When the etch step (*O)2Si(OH)2 + H2O(g) + H2O(g) → (*O)Si(OH)3 + *OH + H2O(g) (H2O breaking the Si-O back bond, with a second H2O as the proton's relay) on OH-terminated a-SiO₂, 4.1 OH/nm² (Si site, starting Si-O bonds (Å): 1.60, 1.63, 1.64, 1.64, cell 1.45 nm²) is calculated with ωB97M-V//r2SCAN+rVV10 (remark: r2SCAN+rVV10 missed its lab check on barriers; a higher saddle may lie on the way; one patch of a glass that a learned potential made; one site of one small amorphous model; the surface is metastable, as it has a lower form), the intrinsic barrier from the adsorbed state is 1.23 eV and the transition state energy with respect to the separated reactants is -0.01 eV.